Calculations on the (111) surface of CsNa2Si17 (space group Fd-3m) (ending in Na over CsSi6) with r²SCAN yield a work function of 3.43 eV.
With r²SCAN, we obtain for rhombohedral Zr₂VMo₃(01-12) (space group R-3m) (terminated by half a layer of VMo, with Zr beneath) a work function of 3.71 eV.
With r²SCAN, we obtain for tetragonal LaCrAsO(110) (space group P4/nmm) (terminated by Cr (out of CrO), with LaAs beneath) a work function of 3.43 eV.
Calculations on monoclinic Y₃Se₄(001) (space group C2/m) (Se-terminated, with Y beneath) with r2SCAN+rVV10 yield a work function of 3.71 eV.